Within transition-state theory on RPBE//r²SCAN+rVV10, the reaction O-SiH3* + NH3 → O-SiH2(NH2)* + H2 (co-reactant's ligand exchange; following O-H* + SiH3(NiPr2) → O-SiH3* + HNiPr2; the grafted Si is bonded to one O of the surface) on α-cristobalite SiO2(101) with 4.9 single silanols per nm² (1.63 nm² cell) (remark: r2SCAN+rVV10 missed its lab check on barriers; a higher saddle may lie on the way) is found to have a log10 of the rate constant of crossing the barrier in s⁻¹ (from the adsorbed state, 300 °C) of -1.8 and a log10 of the rate constant of crossing the barrier in s⁻¹ (from the adsorbed state, 400 °C) of 0.0. The reaction SiH2Cl* → SiHCl* + H* (decomposition of an adsorbed fragment; the group's H moves to a surface Si atom that is three or more bonds from its site, and its Si atom bonds to a surface Si atom that is two bonds from its site) at the two atoms of one dimer (Si-SiH2Cl and Si-Cl) on otherwise clean silicon(001)-2×1, strained by +3.0% in-plane (2.51 nm² surface cell) was studied in transition-state theory on HSE06-D3(BJ)//r²SCAN+rVV10 (remark: r2SCAN+rVV10 missed its lab check on barriers; a bare dimer is flat rather than buckled in some state; a lower path may exist; on this stretched face a flat dimer may be lower), where its log10 of the rate constant of crossing the barrier in s⁻¹ (400 °C) equals 2.6, its log10 of the rate constant of crossing the barrier in s⁻¹ (600 °C) equals 5.0, its log10 of the rate constant of crossing the barrier in s⁻¹ (800 °C) equals 6.6 and its log10 of the rate constant of crossing the barrier in s⁻¹ (1000 °C) equals 7.6. Within transition-state theory on RPBE//r²SCAN+rVV10, the etch step (*Si)Si(OH)3 + H2O(g) + H2O(g) → *SiH + H2O(g) + Si(OH)4(g) (H2O breaking the last Si-Si back bond, with a second H2O as the proton's relay; once the site has reacted with 2 H2O) on Si0.5Ge0.5(100)-(2×1), with one H on each dimer atom (at the Si that starts bonded to O at 1.63, O at 1.64, O at 1.65 and Si at 2.36 Å, whose 2.36 Å bond breaks, 1.22 nm² cell) (remark: r2SCAN+rVV10 missed its lab check on barriers; one random arrangement of the alloy) is found to have a log10 of the rate constant of crossing the barrier in s⁻¹ (from the adsorbed state, 25 °C) of -3.8 and a log10 of the rate constant of crossing the barrier in s⁻¹ (from the adsorbed state, 250 °C) of 3.1.